According to PBE+D3(BJ), a neutral Mo vacancy in molybdenite (MoS$_{2}$) [P6$_{3}$/mmc] (under +1.5% of biaxial strain in the (0001) plane, 24-atom cell) has a mean outward shift of the defect site's first shell of neighbours of 0.006 Å and a largest shift of a host atom of 0.041 Å. According to GGA-PBE, a neutral Zr vacancy in Hf1 N2 Zr1 [I4$_{1}$/amd] (32-atom cell) has a mean outward shift of the defect site's first shell of neighbours of 0.055 Å and a largest shift of a host atom of 0.091 Å. At the r²SCAN level, a neutral Si vacancy (next to 1 Ge, 3 Mo, 2 Nb and 4 Si) in Nb2Mo2Ge3Si5 [Amm2] (36-atom cell) shows a mean outward shift of the defect site's first shell of neighbours of 0.034 Å and a largest shift of a host atom of 0.118 Å. According to GGA-PBEsol, a neutral Ti vacancy (site 1 of 3) in Hf1 Ti1 [Cm] (36-atom cell) has a mean outward shift of the defect site's first shell of neighbours of -0.041 Å and a largest shift of a host atom of 0.343 Å.